Computed values

* Ga4S4TeSe (space group Imm2, #44): PET-OMAD-S+D3(BJ) (machine-learned potential) shear modulus (Hill average) 21.54 GPa, Young's modulus (Hill average) 52.46 GPa, highest zone-centre vibration of the computed cell 394.9 cm⁻¹, energy of mixing from Ga2S2Te and Ga2S2Se in the I41md structure 1.309 meV/atom, Poisson's ratio (Hill average) 0.218, longitudinal speed of sound in a polycrystal 3.695 km/s